* amorphous InGaZnO4 generated with a cooling rate of 270 K/ps, interstitial H (charge 0; as H on metal; nearest metals Zn at 1.8 Å, In at 2.1 Å, In at 2.7 Å, Ga at 3.2 Å and In at 3.5 Å): LAK on r²SCAN geometries (remark: not checked against measurements; a learned potential made the glass; the structure isn't a minimum in HSE06; this form is never the stable one in HSE06) In, Ga and H hyperfine-induced ESR width (SD of the full spectrum about its centre) 28.1 mT, standard deviation σ of the entire In, Ga and H hyperfine pattern in ESR after removing the nucleus with the largest contribution 14.9 mT, effective fraction of the ~170-atom cell over which the spin is delocalised (participation ratio) 0.049